Computed values

1. PtCuPSe2 in Cmc2_1: r2SCAN reflectance at 450 nm 42 %, reflectance at 550 nm 48 %, reflectance at 633 nm 47 %, reflectance at 650 nm 47 %
2. AlRu4Zr5 in P4/mmm: r2SCAN reflectance at 450 nm 50 %, reflectance at 550 nm 54 %, reflectance at 633 nm 55 %, reflectance at 650 nm 55 %